Computed values

| compound | case | functional | remark | result |
|---|---|---|---|---|
| pristine (0001) face of the α polymorph of Al2O3 | ordered monolayer of the thiol C10H5F17S (R-SH → RS* + H*, R = 1H,1H,2H,2H-perfluorodecyl, H* on a surface anion) | r2SCAN+rVV10 on rev-vdW-DF2 geometries | not checked against measurements; a small difference, which magnifies errors | ΔE per added molecule (2.56 → 3.41 molecules/nm², ΔE < 0 favorable) -1.7 eV |
| Cu(111) (clean surface) | inhibitor layer of butylsilane (bound by SiH3(nBu) → SiC4H11* + ½ H2), 1.48 nm² cell | r2SCAN+rVV10 | this method missed its lab check on layers' densities and losses | reaction energy per additional molecule on increasing the coverage from 4 to 4.7 nm⁻² -0.78 eV; reaction energy per additional molecule on increasing the coverage from 4.7 to 5.4 nm⁻² -1.02 eV |
| bare TiN(100) | inhibitor layer of trimethoxy(propyl)silane (bound by Si(nPr)(OMe)3 → SiC5H13O2* + CH3O*), 1.78 nm² cell | r2SCAN+rVV10 | this method missed its lab check on layers' densities and losses; its electronic state is in doubt | reaction energy per additional molecule on increasing the coverage from 0 to 0.6 nm⁻² -1.93 eV; reaction energy per additional molecule on increasing the coverage from 0.6 to 1.1 nm⁻² -2.08 eV; reaction energy per additional molecule on increasing the coverage from 1.1 to 1.7 nm⁻² -1.75 eV; reaction energy per additional molecule on increasing the coverage from 1.7 to 2.2 nm⁻² -0.07 eV |
| a-HfO2 (6.7 OH/nm²) | inhibitor layer of tris(dimethylamino)(methyl)silane (bound by SiMe(NMe2)3 + H* → SiC5H15N2* + C2H7N), 1.19 nm² cell | rev-vdW-DF2//r2SCAN+rVV10 | r2SCAN+rVV10 missed its lab check on layers' densities and losses; one patch of a glass that a learned potential made; this layer may not form | reaction energy per additional molecule on increasing the coverage from 0 to 0.8 nm⁻² -1.27 eV; reaction energy per additional molecule on increasing the coverage from 0.8 to 1.7 nm⁻² -1.26 eV; reaction energy per additional molecule on increasing the coverage from 1.7 to 2.5 nm⁻² -0.28 eV |
| adsorbate-free Co(0001) surface | ordered monolayer of the thiol C11H24OS (R-SH → RS* + ½ H2, R = 11-hydroxyundecyl) | BEEF-vdW on rev-vdW-DF2 geometries | not checked against measurements; a small difference, which magnifies errors | ΔE per added molecule (3.81 → 4.76 molecules/nm², ΔE < 0 favorable) -1.6 eV; ΔE per added molecule (4.76 → 5.44 molecules/nm², ΔE < 0 favorable) -2.3 eV |
| Mo(110) (clean surface) | inhibitor layer of 1,3-diisopropylimidazol-2-ylidene (bound by IiPr → C9H15N2* + ½ H2), 1.54 nm² cell | rev-vdW-DF2//r2SCAN+rVV10 | r2SCAN+rVV10 missed its lab check on layers' densities and losses; its electronic state is in doubt | reaction energy per additional molecule on increasing the coverage from 2 to 2.6 nm⁻² 1.11 eV |
| adsorbate-free W(110) surface | ordered monolayer of the phosphonic acid C10H6F17O3P (R-PO(OH)2 → RPO3H* + ½ H2, R = 1H,1H,2H,2H-perfluorodecyl) | optB88-vdW on rev-vdW-DF2 geometries | not checked against measurements; a small difference, which magnifies errors | ΔE per added molecule (2.36 → 2.83 molecules/nm², ΔE < 0 favorable) -3.3 eV; ΔE per added molecule (2.83 → 3.54 molecules/nm², ΔE < 0 favorable) -4.9 eV |
| adsorbate-free Ru(0001) surface | ordered monolayer of the phosphonic acid C11H25O3P (R-PO(OH)2 → RPO3H* + ½ H2, R = undecyl) | optB88-vdW on rev-vdW-DF2 geometries | not checked against measurements; a small difference, which magnifies errors | ΔE per added molecule (3.17 → 3.97 molecules/nm², ΔE < 0 favorable) -3.8 eV; ΔE per added molecule (3.97 → 4.54 molecules/nm², ΔE < 0 favorable) -3.8 eV |
| a-TiO2 (4.1 OH/nm²) | inhibitor layer of bis(dimethylamino)dimethylsilane (bound by SiMe2(NMe2)2 + H* → SiC4H12N* + C2H7N), 1.46 nm² cell | HSE06-D3(BJ)//r2SCAN+rVV10 | r2SCAN+rVV10 missed its lab check on layers' densities and losses; one patch of a glass that a learned potential made | reaction energy per additional molecule on increasing the coverage from 0 to 0.7 nm⁻² -1.59 eV; reaction energy per additional molecule on increasing the coverage from 0.7 to 1.4 nm⁻² -1.53 eV; reaction energy per additional molecule on increasing the coverage from 1.4 to 2 nm⁻² -1.22 eV; reaction energy per additional molecule on increasing the coverage from 2 to 2.7 nm⁻² -0.71 eV |
| bare (001)-oriented monoclinic WO3 surface | ordered monolayer of the amine C8H19N (R-NH2 → RNH2*, R = octyl) | rev-vdW-DF2 | not checked against measurements; a small difference, which magnifies errors | ΔE per added molecule (1.84 → 3.69 molecules/nm², ΔE < 0 favorable) -2.1 eV |
| bare monoclinic ZrO2(-111) | ordered monolayer of the phosphonic acid C4H11O3P (R-PO(OH)2 → RPO3H* + H*, R = butyl, H* on a surface anion) | r2SCAN+rVV10 on rev-vdW-DF2 geometries | not checked against measurements; a small difference, which magnifies errors; at one density or more, a proton has passed between the heads, so the equation gives their average form; at one density or more, protons moved, so the layer isn't quite the equation's product | ΔE per added molecule (2.25 → 4.51 molecules/nm², ΔE < 0 favorable) -2.1 eV |
| amorphous Si3N4 with 4.3 NH2 and 4.3 NH per nm² | inhibitor layer of octylphosphonic acid (bound by OctPO3H2 + NH2* → PC8H18O3* + NH3), 1.16 nm² cell | rev-vdW-DF2//r2SCAN+rVV10 | r2SCAN+rVV10 missed its lab check on layers' densities and losses; one patch of a glass that a learned potential made; the slab has a lower form | reaction energy per additional molecule on increasing the coverage from 0 to 0.9 nm⁻² -1.72 eV; reaction energy per additional molecule on increasing the coverage from 0.9 to 1.7 nm⁻² -2.26 eV; reaction energy per additional molecule on increasing the coverage from 1.7 to 2.6 nm⁻² -1.50 eV; reaction energy per additional molecule on increasing the coverage from 2.6 to 3.4 nm⁻² -1.05 eV; reaction energy per additional molecule on increasing the coverage from 3.4 to 4.3 nm⁻² -1.47 eV |
| methyl-terminated amorphous SiO2 with residual OH (2.8 Si-CH3 and 1.4 OH per nm²), a model of SiOCH | inhibitor layer of hexamethyldisilazane (bound by SiMe3(NHSiMe3) + H* → SiC3H9* + SiC3H11N), 1.45 nm² cell | rev-vdW-DF2//r2SCAN+rVV10 | r2SCAN+rVV10 missed its lab check on layers' densities and losses; another form might fill its gaps; one patch of a glass that a learned potential made; the slab may have a lower form | reaction energy per additional molecule on increasing the coverage from 0 to 0.7 nm⁻² -0.80 eV; reaction energy per additional molecule on increasing the coverage from 0.7 to 1.4 nm⁻² 0.47 eV |
| adsorbate-free Au(111) surface | ordered monolayer of the thiol C12H10S (R-SH → RS* + ½ H2, R = biphenyl-4-yl) | optB88-vdW on rev-vdW-DF2 geometries | not checked against measurements; without the metal adatoms that real thiolates bind; without the herringbone reconstruction; a small difference, which magnifies errors | ΔE per added molecule (3.43 → 3.92 molecules/nm², ΔE < 0 favorable) -0.6 eV; ΔE per added molecule (3.92 → 4.58 molecules/nm², ΔE < 0 favorable) -0.7 eV |